thiospinel MgTi₂S₄ / HSE06 / calculated band gap 0.86 eV
tetragonal HfCr₂Al₅ [I4/mmm] / r2SCAN / sizes of spin moments (with spin-orbit coupling, Cr) 3.02 μB
orthorhombic LaCoHf₂N₄ [Cmcm] / HSE06 / calculated band gap 0.00 eV
hexagonal Y₃IrAgAuIn₃ [P-6] / r2SCAN / reflectance (450 nm) 47 % / reflectance (550 nm) 50 % / reflectance (633 nm) 58 % / reflectance (650 nm) 58 %
monoclinic MnIrTe₄ [P2/m] / r2SCAN+rVV10 / states at the Fermi level per eV per atom of its element (Mn 3d) 0.16 / states at the Fermi level per eV per atom of its element (Ir 5d) 0.34 / states at the Fermi level per eV per atom of its element (Te 5s) 0.009 / states at the Fermi level per eV per atom of its element (Te 5p) 0.38
orthorhombic Sc₂FeSn₆ [Cmmm] / r2SCAN / mean Bader charge (Sc) 1.44 e / mean Bader charge (Fe) -0.07 e / mean Bader charge (Sn) -0.47 e
La2Pd5Ga4 [Fmmm] / r2SCAN / reflectance (450 nm) 42 % / reflectance (550 nm) 52 % / reflectance (633 nm) 56 % / reflectance (650 nm) 57 %
Bi2MnScO6 [C2/c] / r2SCAN+U / elastic constant (C46) -1.2 GPa